Computed values

With r²SCAN, we obtain for CaPd6Sn (space group P4/mmm) a net magnetic moment of 0.0 μB/atom.